With one-shot HSE06 on r2SCAN+rVV10 orbitals and geometries, we obtain for a freestanding HfO2 membrane with (001) faces and 8 cation layers, derived from the tetragonal P42/nmc polymorph (indexed on a 3.6 × 3.6 × 5.2 Å cell, with 2 × (O replaced by 2 F) on each face per 25 Å² cell) (remark: not checked against measurements) a polymorph energy of the bulk from which the slab was cut, measured from the monoclinic (P21/c) bulk of 155.5 meV per cation.